First-principles data

Within LAK on r2SCAN geometries, an In atom (bonded to 6 O; to 5 O without the defect; 3.35 Å from the defect) at interstitial H (charge -1; as H on metal; nearest metals Zn at 1.6 Å, In at 1.8 Å, In at 3.4 Å, In at 3.4 Å and Zn at 3.4 Å) in amorphous InGaZnO4 (cooled at 3 K/ps) (remark: such values missed their lab check, which had only other elements; a learned potential made the glass; usually not the lowest form at this charge; includes a lasting rearrangement of the glass) is found to have a ¹¹⁵In C_Q of 281 MHz.
P trapped at a vacancy in molybdenum (Mo) [No. 229] (phosphorus uptake from gaseous P2 at a site bordered by 14 Mo, counting the cost of creating the vacancy) was studied in r2SCAN+rVV10 on rescaled r2SCAN geometries (remark: not checked against measurements), where its solution energy without ZPE correction equals -1.11 eV and its energy of solution corrected for zero-point vibrations using r2SCAN frequencies equals -1.10 eV.
Within HSE06-D3(BJ)//r2SCAN+rVV10, the reaction Ti(HCOO)4* + 4 H* (on O) → Ti vacancy holding 4 H + Ti(HCOO)4(g) at a top Ti atom (originally bonded to 5 O) on bare anatase TiO₂(101) surface (periodic surface cell, 1.55 nm² in area) (remark: not checked against measurements; the last uptake includes an O atom's return to its site) is found to have an E_des(etch product) of 3.98 eV.
The reaction Sr* + 2 F* + Hacnac(g) → Sr vacancy + SrF(acnac)(g) + HF(g) (acnac = 4-iminopent-2-en-2-olate) at a top Sr atom (originally bonded to 7 F) on SrF₂ (111) surface (periodic surface cell, 1.29 nm² in area) was studied in ωB97M-V//r2SCAN+rVV10 (remark: r2SCAN+rVV10 missed its lab check on which materials etch), where its ΔE_rxn per atom removed (overall reaction) equals 6.76 eV.
AlPd (201) [No. 198] (outer planes as cut: Pd/Al/Al/Al at depths of 0.0/0.2/0.5/0.9 Å) was studied in RPBE//rev-vdW-DF2 (remark: not checked against measurements), where its specific surface energy (at mid-range chemical potentials) equals 1.6 J m⁻².
gaseous MoCpH2⁺ (rearranged, cation of: (cyclopentadienyl)dihydridomolybdenum) was studied in ωB97M-V//ωB97X-D3(BJ), where its ground state multiplicity M equals 3.
Ni₂LuGe₂ [No. 139] ((111)-oriented single crystal, current in the (111) plane at 90° to [1-10], completely diffuse boundary scattering at the surfaces) was studied in r2SCAN + a Boltzmann size-effect model (remark: not checked against measurements; its bulk resistivity comes from a calculation that missed its lab check), where its resistivity at 295 K for a film thickness of 5 nm equals 24.3 μΩ·cm, its resistivity at 295 K for a film thickness of 10 nm equals 20.5 μΩ·cm and its resistivity at 295 K for a film thickness of 20 nm equals 18.6 μΩ·cm.
a free-standing (100) film of 6 cation layers cut from polar orthorhombic (Pca21) Hf0.5Zr0.5O2 (polar axis c, Hf and Zr in alternate planes, with 1 × (O replaced by NH) on each face per 26 Å² cell) was studied in PBEsol on r2SCAN+rVV10 geometries (remark: not checked against measurements), where its specific surface energy (mean of both faces, relative to the crystal and free NH3 and H2O at 0 K) equals 2.2 J m⁻², its E_form referenced to monoclinic P21/c bulk and free molecular NH₃ and H₂O at 0 K equals 632.0 meV per cation, its total energy of the corresponding bulk phase relative to the bulk m-phase (P21/c) equals 55.2 meV per cation and its energy per O-to-NH exchange on the clean film by reaction with NH₃ and loss of H₂O (products minus reactants) equals 1.004 eV.
Within r2SCAN+rVV10//rev-vdW-DF2, the loss of one Cl atom from adsorbed AlH₂Cl to the Al/Co-terminated CoAl(110) surface, leaving AlH₂* and Cl* (remark: the same calculation in rev-vdW-DF2 missed its lab check; the slab's lower magnetic state isn't used) is found to have an activation energy from the adsorbed reactant of 1.03 eV and a transition-state energy relative to the gas-phase reactant of -3.04 eV.
As on Ga's site at the intrinsic stacking fault on (111) in gallium phosphide (GaP) [No. 216] (charge state 0) was studied in r2SCAN (VASP), where its ΔV_rel at a site remote from the fault plane equals 8.9 Å³.
the gas-phase reaction MnCp2 + NH3 → MnCp(NH2) + CpH was studied in PBE0-D3(BJ) (remark: not checked against measurements; a ground state's spin is unsure), where its enthalpy change of the reaction at 298 K equals 75.2 kJ mol⁻¹ and its ΔS(298 K, 1 bar) for the reaction equals 16 J/(mol K).
Within rev-vdW-DF2, trimethylaluminum (TMA) adsorbed on clean Ru(10-10) (coverage 1.09 per nm², reacted: split into AlCH3 (on Ru) and 2 × CH3 (on Ru), 2 Al-C bonds opened) (remark: the same calculation in r2SCAN+rVV10 missed its lab check; counts from the monomer, though the vapour can be largely dimers; other products may be lower) is found to have a ΔE_ads, reactive, from the gas phase (exothermic < 0) of -3.57 eV.
V_O near the orthorhombic Hf₀.₅Zr₀.₅O₂(100)/amorphous SiO₂ interface (5.0 Å into the amorphous SiO2 from interface 1, total charge 0, reaction: Si-Si + H2O → Si-OH + H-Si) was studied in r2SCAN + harmonic transition-state theory (remark: one path at one site in one model; may include a change elsewhere in the stack; the products have a lower arrangement; only H's modes are counted, with one too many at the saddle; no tunnelling; not checked against measurements), where its k_H/k_D for the reverse reaction at 125 °C equals 0.9 and its k_H/k_D for the reverse reaction at 400 °C equals 0.9.
Within r2SCAN meta-GGA, a free-standing 1.85 nm thick (010) film of titanium disilicide (TiSi₂) [No. 70] (a shortest and c longest, 27-atomic-layer slab, Si termination on both sides, each cut 0.72 Å above the next Ti plane, 300 K, current ∥ [100], atomic-sphere projection) is found to have a G_layer/G_total (ballistic, layer 1 from the top, Si) of 1.7 %, a G_layer/G_total (ballistic, layer 2 from the top, Ti) of 12.1 %, a G_layer/G_total (ballistic, layer 3 from the top, Si) of 1.1 %, a G_layer/G_total (ballistic, layer 4 from the top, Si) of 0.9 %, a G_layer/G_total (ballistic, layer 5 from the top, Ti) of 8.1 % and a G_layer/G_total (ballistic, layer 6 from the top, Si) of 0.9 %.
a NbN/Hf₀.₅Zr₀.₅O₂/NbN capacitor (polar Pca2_1 (001) film, (110) electrodes, short-circuited) (film thickness 8 cation planes, ordered cation arrangement, misfit strain taken up by rock-salt NbN, sharp interfaces, no domain walls, P measured from cubic fluorite) was studied in TASK on r2SCAN+rVV10 geometries (remark: the same calculation in r2SCAN+rVV10 missed its lab check; includes any change in the interface's bonding), where its electron barrier with polarization pointing away from the electrode minus that with it pointing toward the electrode equals 1.47 eV.
The reaction Si-O + HCl → Si-Cl + H-O of one molecule with one Si-O bond in amorphous Si-O-C network in which 9% of the atoms are C and none are H (model stoichiometry Si₄₂C₁₀O₆₄) (site-averaged over 3 representative bonds) was studied in rev-vdW-DF2 on r2SCAN+rVV10 geometries (remark: the same calculation in r2SCAN+rVV10 missed its lab check on reaction energies; the glass is a bond-switching model; at some sites the attacked bond doesn't fully break), where its overall reaction energy from the free gas molecule and guest-free glass to the product (negative if downhill) equals 1.08 eV.